Computed values

Formula & Case & Theory & Remark & Mixing enthalpy ΔH_mix with respect to MoSe2 and MoTe2 in the same 2D structure [meV/atom] \\
\hline
ordered MoTe0.25Se1.75 & two-dimensional crystal & Stillinger-Weber (force field) & doubtful: the cell and its end members may not have kept one structure & 8.940 \\
ordered MoTe1.25Se0.75 & two-dimensional crystal & GGA-PBE & doubtful: the cell and its end members may not have kept one structure & 8.735 \\